We ran RPBE//rev-vdW-DF2 on CH3 on tetragonal MoSi2(112), Si-terminated, precovered with C6H6 (1.8 nm⁻²) (in-plane cell area 1.65 nm²) (remark: the same calculation in rev-vdW-DF2 missed its lab check on clean surfaces; an adsorbed state may be short-lived; the clean surface's cell may differ in width) and found that its ΔE_ads relative to the clean surface (positive = weaker adsorption) is 0.36 eV.
We ran r2SCAN+rVV10//rev-vdW-DF2 on the cleavage of AlCl3* into AlCl2* and Cl* on the (110) face of Al/Ni-terminated NiAl predosed with 2.4 acac per square nanometre (1.64 nm² cell, acac: acetylacetonate) (remark: the same calculation in rev-vdW-DF2 missed its lab check on clean surfaces' barriers; the saddle has no imaginary mode on a rigid slab; the clean surface's cell may differ in width) and found that its change in apparent activation energy relative to the clean surface, both measured from the gas phase is -0.27 eV.
We ran r2SCAN molecular dynamics on one impact of a neutral 50 eV Ar atom on bare Cu(111) (incident along the normal, on a line that passes 1.39 Å from Cu at the top and 1.43 Å from Cu at the top, slab at 0 K, depths below the host's highest atom, negative above it) (remark: one trajectory, not a mean) and found that its net potential-energy increase ΔEp after 204.4 fs is 18.10 eV and its net potential-energy increase ΔEp after 665.7 fs is 10.05 eV.
When an O atom (bonded to 4 In; to 3 In without the defect; 3.75 Å from the defect) at interstitial H (charge -1; as a hydroxyl; nearest metals Ga at 2.4 Å, In at 2.4 Å, In at 2.5 Å, In at 2.7 Å and In at 3.5 Å) in amorphous In-Ga mixed oxide with a molar In-to-Ga ratio of 3:1 is calculated with r²SCAN (remark: not checked against measurements; a learned potential made the glass; metals trap two of the electrons, and in HSE06 such forms are almost never as stable as charge +1; includes a lasting rearrangement of the glass; without the cell's charged background, about 0.2 eV higher per unit of positive charge; with the core hole its sign may differ), the O 1s XPS binding energy shift (initial-state approximation) referenced to the mean of all O sites in the defect-free film is -0.20 eV and the O 1s binding energy shift without final-state effects, relative to the same atom in the absence of the defect is -0.02 eV.
When the gas-phase ligand exchange Ti(CH3)CpCl2 + Al(CH3)3 → Ti(CH3)2CpCl + Al(CH3)2Cl is calculated with ωB97M-V//ωB97X-D3(BJ) (remark: not checked against measurements), the singlet TS enthalpy at 298 K with respect to the isolated reactants (step 1 of 2) is -26.5 kJ/mol.
When the complex formed by substitutional Zn on the Al site and substitutional Hf on the Al site in α-Al2O3 (energetically preferred configuration in each charge state) is calculated with HSE06 (remark: not checked against measurements), the (+1/0) thermodynamic transition level above the valence band edge is 0.42 eV, the pressure coefficient of ε(+1/0) − EV is 4 meV/GPa and the pressure derivative of the (+1/0) level depth below the conduction-band minimum is 47 meV/GPa.
We ran PBEsol on r2SCAN+rVV10 geometries on a (001)-oriented ferroelectric BaTiO3 film (P4mm) sandwiched between short-circuited VN(001) electrodes (16 cation planes thick, ending in TiO2 below and BaO above, rock-salt VN strained to fit the film, abrupt single-domain model, at the bottom electrode) (remark: the same calculation in r2SCAN+rVV10 missed its lab check; carriers spilled into the film in r2SCAN+rVV10, so barriers and fields reflect a pinned band edge, not the interface; includes any change in the interface's bonding) and found that its Φn(P away from electrode) − Φn(P toward electrode) is -0.06 eV.
We ran ωB97M-V/SMD//B3LYP-D4 on the aqueous cleavage of the Si-O bond of Si(NH2)(OH)2-OSiH3 (a cluster model of silicon oxynitride) by HF2⁻ with NH4⁺ (3 further explicit waters, etchant at 1 mol/L, its parts already together, associative path) (remark: this method missed its lab check) and found that its Gibbs free energy of association of the separated reactants into the reactant complex at 25 °C is 9.6 kJ/mol, its activation free energy from the separated reactants to the first transition state (Si–F bond formation) at 25 °C is 19.6 kJ/mol, its G(first intermediate, adduct) − G(separated reactants) at 25 °C is -32.0 kJ/mol, its ΔG‡(TS2) with respect to the separated reactants for Si–F bond formation at 25 °C is 14.1 kJ/mol, its Gibbs free energy change from the separated reactants to the second intermediate, an adduct, at 25 °C is -30.0 kJ/mol and its free energy at 25 °C of the third activated complex (cleavage of the Si-O bond) with the separated reactants taken as zero is 25.5 kJ/mol.
We ran PBEsol on HSE06 geometries on the complex formed by an interstitial Cr atom and Zn on a lattice site in Si (charge +1, spin 3/2, about C3v symmetry, nucleus: Si with 4 Si at 2.35 to 2.36 Å, 4.7 Å from the atom with the most spin, mean of 3 alike) (remark: may be spin-contaminated) and found that its spin-up minus spin-down electron count in the atom's Voronoi cell is 0.005 electrons.
When an O atom (bonded to 1 In, 1 Ga and 1 Zn; 3.72 Å from the defect) at interstitial H (charge -1; as a hydroxyl; nearest metals In at 2.5 Å, In at 2.5 Å, Zn at 2.9 Å, In at 2.9 Å and Zn at 3.0 Å) in non-crystalline In–Ga–Zn oxide with [In]:[Ga]:[Zn] = 2:1:3 is calculated with r²SCAN (remark: not checked against measurements; a learned potential made the glass; metals trap two of the electrons, and in HSE06 such forms are almost never as stable as charge +1; includes a lasting rearrangement of the glass; without the cell's charged background, about 0.2 eV higher per unit of positive charge; with the core hole its sign may differ), the O 1s XPS binding energy shift (initial-state approximation) referenced to the mean of all O sites in the defect-free film is -0.20 eV and the O 1s binding energy shift without final-state effects, relative to the same atom in the absence of the defect is -0.21 eV.
We ran r²SCAN on BeSe (F-43m) (in shear on (111) along [-1-12], other stresses relaxed) and found that its stored elastic energy under 1.4% shear deformation is 0.5 meV/atom, its stored elastic energy under 3.5% shear deformation is 3.2 meV/atom, its stored elastic energy under 7% shear deformation is 13.2 meV/atom, its stored elastic energy under 10.5% shear deformation is 30.5 meV/atom, its stored elastic energy under 14% shear deformation is 55.4 meV/atom and its stored elastic energy under 17.5% shear deformation is 88.0 meV/atom.
We ran r2SCAN + one-dimensional multiphonon theory with HSE06 coupling on the complex formed by an Al vacancy and substitutional Sc on the Al site in AlN (μ_tot(q = 0) = 3 μB, μ_tot(q = -1) = 2 μB) (remark: the spin is unsure; other routes probably dominate; depends on where the coupling is taken; such values missed their lab check badly, and real capture can be far faster) and found that its direct multiphonon hole capture cross-section at 300 K, charge state -1 is 5.6e-16 cm².
When a Zn atom (bonded to 5 O at 2.03 to 2.12 Å) in amorphous In-Ga-Zn oxide (In:Ga:Zn = 2:3:1) (defect-free, quenched sample 3) is calculated with r2SCAN with semicore states (remark: such values missed their lab check; a learned potential made the glass), the ⁶⁷Zn quadrupolar coupling constant C_Q is 19.5 MHz.
When the complex formed by an O vacancy and substitutional Zr on the Si site in alpha-quartz SiO2 (P3221) (net spin moment: 0 μB for charge +2, 1 μB for charge +1, metastable defect configuration for charge +1) is calculated with HISS (remark: it has rearranged away from the named sites; one charge is never the lowest (negative U); an unsure charge correction; one vibration describes it poorly; such values missed their lab check), the Huang–Rhys factor on the q = +2 potential energy surface, starting from the q = +1 structure is 43, the effective phonon frequency ħΩ for charge state +2 in the +2/+1 configuration coordinate diagram is 25 meV, the Huang–Rhys factor on the q = +1 potential energy surface, starting from the q = +2 structure is 72, the effective phonon frequency ħΩ for charge state +1 in the +2/+1 configuration coordinate diagram is 24 meV and the PL FWHM (0 K, hole capture, initial charge +1) is 0.49 eV.
We ran r²SCAN on an O atom (neighbours Ga at 1.82 Å (which has 3 O), Zn at 1.97 Å (5 O), Zn at 2.04 Å (4 O); 2.98 Å from the defect) at an O vacancy holding one H (charge 0; as H on metal; the missing O was bonded to 1 Ga and 2 Zn; nearest metals Zn at 1.2 Å, Ga at 1.7 Å, Zn at 2.5 Å, Zn at 3.3 Å and Ga at 3.4 Å) in amorphous Ga-Zn mixed oxide with a molar Ga-to-Zn ratio of 1:2 (remark: a learned potential made the glass; it may ionize in a larger cell; this form is never the stable one in HSE06) and found that its local s spin magnetization inside the PAW sphere is 0.006 electrons and its spin-up minus spin-down p occupancy of the atom's PAW sphere is 0.058 electrons.
We ran harmonic transition-state theory on optB88-vdW//rev-vdW-DF2 on CH3CH2OH* dissociation to CH3CH2O* + H* on O/Mo(110) with 10.7 O atoms/nm² (in-plane cell area 1.12 nm²) (remark: the same calculation in rev-vdW-DF2 missed its lab check on clean surfaces' barriers; the layer has a lower arrangement that the search missed) and found that its log10(kf/s⁻¹) at 200 °C is 6.8, its log10(kf/s⁻¹) at 300 °C is 7.8 and its log10(kf/s⁻¹) at 400 °C is 8.6.
When the reaction Al(CH3)(Cp)* → Al(CH3)* + (Cp)* on Al/Cu-terminated η2-CuAl(001) (axes b < c < a) is calculated with r2SCAN+rVV10//rev-vdW-DF2 (remark: the same calculation in rev-vdW-DF2 missed its lab check; the saddle has no imaginary mode on a rigid slab), the transition-state energy relative to the adsorbed reactant is 0.10 eV.
When substitutional K on the Hf site in 1T-HfS2 is calculated with HSE06, the highest stable defect charge state is 1 e.
When the reaction Ga(CH3)3(g) → Ga(CH3)2* + CH3* (dissociative adsorption; Ga(CH3)2 goes to the As atom and CH3 to the Ga atom) at two top atoms that face each other across a trough (bare Ga and bare As) on GaAs(110) surface without adsorbates (A = 1.35 nm² per surface cell) is calculated with ωB97M-V//r2SCAN+rVV10 (remark: not checked against measurements), the reaction energy ΔE, separated reactants → product is -1.10 eV.
When a free-standing (10-11) film of 6 cation layers cut from hexagonal (P-3m1) La2O3 (indexed on a 3.9 × 3.9 × 6.1 Å cell, 2×1 cell, with 3 HF taken up on each face per 55 Å² cell) is calculated with one-shot HSE06 on r2SCAN+rVV10 orbitals and geometries (remark: not checked against measurements), the E_surf (mean of both faces, relative to the crystal and free HF at 0 K) is -1.08 J m⁻², the energy referenced to the hexagonal bulk (P-3m1) and free HF at 0 K is -306.1 meV per cation and the adsorption energy per HF relative to the bare film (negative if favorable) is -2.591 eV.
We ran optB86b-vdW on a bilayer of SnSSe (Se-Sn-S from the bottom) on SnSSe (S-Sn-Se from the bottom) sliding from AbC AcB to AbC BaC stacking (sites lettered from the bottom, anions in capitals) (remark: not checked against measurements; sensitive to the choice of valence shells) and found that its interlayer BE is 20.89 meV Å⁻², its energy barrier for interlayer sliding is 21.02 meV per unit cell, its interlayer sliding barrier per unit area is 1.725 meV Å⁻² and its maximum lateral force per unit area during interlayer sliding is 403 MPa.
When substitutional Ir on the Mg site in MgAl2O4 spinel is calculated with DD-RSH-CAM, the d_min(Ir–O), q = 0 is 2.07 Å, the off-centre displacement of the Ir atom at charge 0 is 0.00 Å, the d_min(Ir–O), q = -2 is 1.91 Å, the off-centre displacement of the Ir atom at charge -2 is 0.82 Å, the d_min(Ir–O), q = -3 is 1.95 Å and the off-centre displacement of the Ir atom at charge -3 is 0.82 Å.
When Al on In's site with added F near the interface of amorphous HfO2 on amorphous In2O3 (0.3 Å into the amorphous In2O3 from interface 1) is calculated with r²SCAN (remark: one site in one model; the glass itself may hold the carrier; the passivant doesn't stay bonded at the defect; its depth differs with its charge; the same calculation in HSE06 missed its lab check), the 0/-1 CTL referenced to the VBM of amorphous In2O3 is 0.25 eV.
When a near-interface H interstitial at Al2SiO5 on GaN(0001) (interface 2: amorphous Al2SiO5 on the (000-1) N-terminated face of GaN, site 2.3 Å into the Al2SiO5, bonded to 2 O at q = +1, to 1 Al at q = -1) is calculated with HSE06 (remark: one site in one model; one charge is only metastable; the H stays a proton, with its electrons on the stack's own atoms; this method missed its lab check; includes rebonding), the defect level above the GaN VBM for a change of charge from 0 to +1 with atoms frozen in the initial-state geometry is 1.94 eV, the relaxation energy after the vertical transition from charge 0 to +1 is 2.35 eV and the mass-weighted structural difference between the equilibrium geometries in charge states +1 and 0 is 8.6 amu^½ Å.
We ran r2SCAN+rVV10 on a Ti atom (in Cl2Ti; bonded to 2 Cl, and to 3 Ta of the surface) of the adsorbed product of the step TiCl3* → TiCl2* + Cl* (earlier: TiCl4 dissociates at its bond to Cl) on bare Ta(110) surface (0.81 nm⁻² coverage) (remark: may be in another magnetic state; the product may have lower forms) and found that its Ti-Cl bond distance is 2.41 Å, its shortest Ti(adsorbate)–Ta(surface) bond length is 2.40 Å, its longest Ti–Ta(surf) bond length is 3.03 Å and its Δz above the uppermost heavy atom of the adsorbate-free surface is 2.0 Å.
We ran BEEF-vdW on rescaled rev-vdW-DF2 geometries on outward diffusion of F at the Ni/Si-terminated NiSi(111) surface (axes b < a < c, the most weakly bound atom of an adsorbed layer of 5.2 F atoms/nm² (4 per cell), with the others left on the surface, from its most stable site up to 2.15 Å deep to that on the surface) (remark: not checked against measurements; metastable, as a structure with another adatom moved lies lower; a whole plane shifted sideways, so it may depend on the slab's size; the saddle leads to a state with another adatom moved) and found that its overall ΔE‡ (no ZPE correction) is 0.22 eV.
We ran HSE06 ΔSCF on r2SCAN+rVV10 geometries on an O atom (bonded to C; O-C 1.15 Å) of intact adsorbed Cr(CO)6 on hydroxylated monoclinic HfO2(-111), with 2.3 terminal OH and 2.3 bridging OH per nm² (coverage 0.76 per nm²) (remark: its lab check passed, but had no case like this; a bond of the surface opens) and found that its O 1s binding energy (referenced to the vacuum level of the adsorbate-free surface, calibrated to one measured line) is 538.07 eV and its O 1s BE shift from the substrate signal is 2.87 eV.
We ran optB88-vdW//rev-vdW-DF2 on OCFO adsorbed on the Ir(100) surface (remark: the same calculation in rev-vdW-DF2 missed its lab check) and found that its ΔE_form (ref. H2O(g), CH4(g), HF(g), H2(g)) is 1.37 eV.
When a Ga atom (neighbours O at 1.85, 1.86 and 1.97 Å; H at 1.52 Å; nearest metal Ga at 2.99 Å; 1.52 Å from the defect) at interstitial H (charge -1; as H on metal; nearest metals Ga at 1.5 Å, Ga at 2.6 Å, Ga at 2.7 Å, In at 2.8 Å and Ga at 3.1 Å) in amorphous In-Ga mixed oxide with a molar In-to-Ga ratio of 1:5 is calculated with r²SCAN (remark: such values missed their lab check; a learned potential made the glass; usually not the lowest form at this charge; includes a lasting rearrangement of the glass), the C_Q (e²qQ/h) of ⁷¹Ga is 35.9 MHz and the quadrupolar asymmetry is 0.82.
We ran r2SCAN-D4/SMD//B3LYP-D4 on cleavage of the Si-O bond of Si(OH)2-O by H3PO4 with H3O⁺ in aqueous solution, ring Si(OH)2O(SiH2O)2 (cluster model of strained SiO2) (explicit solvation by 3 extra waters, 1 molar etchant in preassociated form, associative channel, distinct from the lowest channel identified) (remark: this method missed its lab check) and found that its Δ‡G at 25 °C (greatest increase from the reactants or any preceding local minimum) is 76.1 kJ/mol.
We ran HSE06 on Ga hopping between interstitial positions in cubic Y2O3 (path: the lowest for long-range travel, charge +3) (remark: not checked against measurements) and found that its migration barrier Em is 1.52 eV, its migration volume ΔVm = ∂Em/∂P is -3.8 Å³, its strain derivative of the migration barrier for biaxial strain in the (001) plane (tensile positive), minimum over orientations is -17 meV/%, its strain derivative of the migration barrier for biaxial strain in the (001) plane (tensile positive), maximum over orientations is 75 meV/%, its lowest (signed) strain coefficient of the migration energy among orientations, under uniaxial tension along [110] is -50 meV/% and its upper limit over orientations of the slope of hopping barrier versus tensile strain, uniaxial loading along [110] is 90 meV/%.
We ran optB86b-vdW on a 6-layer WSe2 film with AbA CaC AbA CaC AbA BcB layer stacking (atomic planes listed from the bottom, A/B/C for anions and a/b/c for cations) (remark: not checked against measurements; sensitive to the choice of valence shells) and found that its per-interface interlayer cohesive energy is 24.84 meV Å⁻².